First-principles data

Sn2Cd2CaSr (P3m1, no. 156) by PBEsol (remark: without LO-TO splitting) -> highest Γ-point phonon frequency 178 cm^-1
RuScBa2O6 (R-3m, no. 166), keeping the Ba2LaRuO6 lattice by SevenNet-0 (machine-learned potential) (remark: without LO-TO splitting) -> highest Γ-point phonon frequency 566 cm^-1
RhBiCl6 (C2, no. 5) by PET-MAD-S 1.6+D3(BJ) (machine-learned potential) (remark: without LO-TO splitting) -> highest Γ-point phonon frequency 317 cm^-1
CrTiSiC3 (P3m1) by MACE-MPA-0 (machine-learned potential) (remark: without LO-TO splitting) -> highest Γ-point phonon frequency 620 cm^-1
CrV2Nb3 (Cmmm, no. 65) by PBEsol (remark: without LO-TO splitting) -> highest Γ-point phonon frequency 264 cm^-1
HgPdZr4 (P4/mmm, no. 123) by PET-OMat-S (machine-learned potential) (remark: without LO-TO splitting) -> highest Γ-point phonon frequency 210 cm^-1
CdGeTeO6 (P312, no. 149) by r2SCAN (remark: without LO-TO splitting) -> highest Γ-point phonon frequency 716 cm^-1
ZrCuAl2 (P4/mmm) by PET-OMat-S (machine-learned potential) (remark: without LO-TO splitting) -> highest Γ-point phonon frequency 340 cm^-1